DFT results

formula  space group  system  functional  remark  work function [eV]
Ti₃Ta₂Ru₄Co(1 1 0) slab  P4mm  4.3-Å-thick slab  HISS  -  4.4
Mg₂IrAl₃(10-10) slab  P6₃/mmc  4.5-Å-thick slab  HSE  -  3.8
Ti₂Mo₃Si₄(1 0 0) slab  P2₁/c  12.3-Å-thick slab  HSE  -  4.7
VNb2TaO8  Imm2  (010) surface, 6.8 Å film  GGA-PBEsol  not the ground state  4.1
ScNi  -  (110)-oriented slab, ≈9 Å thick, Ni → Cu substitution at the outermost Ni sites  LDA  -  3.6
TaNbAgS₄  -  neutral Ag-on-Nb antisite defect (AgNb) in a sheet, 28-atom host supercell  GGA-PBEsol  doubtful  5.5
Ta₂MoCo(1 1 0) slab  P4/mmm  8.9-Å-thick slab  SG4  -  4.6
TaMn  -  (110)-oriented slab, ≈13 Å thick, Mn → Co substitution at the outermost Mn sites  r²SCAN  -  4.4
Rh2NiZn3  P-3m1  (10-10) surface, 7.2 Å film  r²SCAN  -  4.6
Au3Al2  R-3m  (0001) surface, 10.3 Å film  r²SCAN  -  4.3
dihafnium nitride (Hf₂N)  P-3m1  (11-20)-oriented surface, 14.4-Å-thick slab  GGA-PBEsol  -  3.2
Nb5Cr4Fe  P4/mmm  (101) surface, 9.0 Å film  r2SCAN+rVV10  -  4.0
GaAl₃N₃Sb  P3m1  two-dimensional (2D) nanosheet, thickness 1 layer  HISS+SOC  doubtful  4.8
Pt₅Pd₄(0 1 0) slab  Immm  8.3-Å-thick slab  r²SCAN  -  5.2
Y₃Si(0 1 0) slab  Pnma  13.6-Å-thick slab  HSE12s  -  3.1
L12 TaRh3  Pm-3m  (111) surface, 8.9 Å film  optB88-vdW  -  5.3
Ti3Pd4In2  P-3m1  (10-10) surface, 11.5 Å film  r²SCAN  -  4.2
Ni₂VP₃(1 1 0) slab  Pmc2₁  9.0-Å-thick slab  r²SCAN  -  5.3
Sc₅SeS₅(0 1 0) slab  P-1  10.9-Å-thick slab  r2SCAN+SOC  -  3.4
Ti3GaN  P4/mbm  (101) surface, 13.5 Å film  r2SCAN+SOC  -  3.3
Nb₇Ir₆(10-11) slab  R-3m  4.5-Å-thick slab  GGA-PBEsol  -  4.3
W5Ir4Ni  P4/mmm  (110) surface, 7.7 Å film  LDA  -  5.1
YCuZn(10-10) slab  P-62m  6.1-Å-thick slab  r2SCAN+SOC  -  3.0
BaCrS₂(1 0 0) slab  P4/nmm  4.5-Å-thick slab  GGA-PBEsol  -  3.4
YMnAu₄  -  (110)-oriented slab, ≈8 Å thick, Au → Cu substitution at the outermost Au sites  r²SCAN  -  3.8
IrPdGe₂(0 1 0) slab  Pmn2₁  11.1-Å-thick slab  GGA-PBEsol  -  4.7
orthorhombic CaVO₃(1 0 0) slab  -  10.6-Å-thick slab  GGA-PBEsol  doubtful  3.9
TaNb2Mo5  I4/mmm  (100) surface, 11.2 Å film  HSE  -  4.5
CoAu₃Cu₂Sn₆(1 0 0) slab  C2/m  13.0-Å-thick slab  HSE  -  4.7
Ca₄ZnAl(1 1 0) slab  P4/mmm  5.2-Å-thick slab  GGA-PBEsol  -  2.9
Sc₆FeSe₂(10-10) slab  P-62m  12.7-Å-thick slab  HSE  -  3.0
RhAu4  I4/m  (110) surface, 13.5 Å film  r²SCAN  -  5.2